First-principles data

Within r2SCAN+SOC, Ti₂HfCN₂ (No. 164) is found to have a DOS within ~0.4 eV of EF of 0.329 states/eV per atom. Hf on the Sc site in La₃Sc₂Ge₃ (No. 193) (1/8 substitution) was studied in r2SCAN+SOC, where its DOS within ~0.4 eV of EF equals 1.001 states/eV per atom.